transition-state theory on HSE06-D3(BJ)//r2SCAN+rVV10 predicts that the reaction O-H* + RuO4 → O-RuO3(OH)* at a full inhibitor layer of 2,2,6,6-tetramethyl-3,5-heptanedione (enol) (bound by Hthd + OH* → C11H19O2* + H2O; 1.4 per nm²), less one molecule per cell, on a-SiO2 with a surface OH coverage of 4.1 per nm² (1.45 nm² surface unit cell, gas-phase pressure of 10 Pa) (remark: not checked against measurements; its electronic state is in doubt; one patch of a glass that a learned potential made; the slab has a lower form; with estimated vibrations) has a log10 of the rate constant of the reaction from the adsorbed state in s⁻¹ (250 °C) of -1.6.